Calculated properties

Within r²SCAN+rVV10, the ligand transfer F* + HBr → Br* + HF, which hands Br to a top Hf atom (originally bonded to 6 F) on HfF4 surface with (100) orientation (A = 1.52 nm² per surface cell) (remark: not checked against measurements) is found to have an energy of the most strongly bound state found (relative to the separated reactants) of -0.81 eV and a reaction energy (from the most strongly bound state found to the separated products) of 1.05 eV.